Calculated properties

CaMgSe2 (P4/mmm, No. 123) by PET-MAD-S 1.6 (machine-learned potential) => bulk modulus 57 GPa